aqueous conversion of [VO2(H2O)4]⁺ (distorted octahedral, singlet) to [VO(OH)2(H2O)]⁺ (tetrahedral, singlet), any H2O consumed or released counted as liquid water by LC-ωPBE-D3(BJ)/SMD//B3LYP-D4 with no outer waters (remark: not checked against measurements) => standard Gibbs free energy change at 25 °C 8.6 kJ/mol
the aqueous conversion of [Al(C4H5O6)(H2O)4]²⁺ (octahedral, singlet, ligand bound by 1 alcohol OH and 1 carboxyl O, protonated at alcohol O, carboxyl O and coordinated alcohol O) to [Al(C4H5O6)(H2O)5]²⁺ (octahedral, singlet, ligand bound by 1 carboxyl O, protonated at alcohol O ×2 and carboxyl O), balanced by liquid water; ligand, in any protonation state: L-tartrate by LC-ωPBE-D3(BJ)/SMD//B3LYP-D4 with no outer waters (remark: not checked against measurements) => standard Gibbs free energy change at 25 °C 1.9 kJ/mol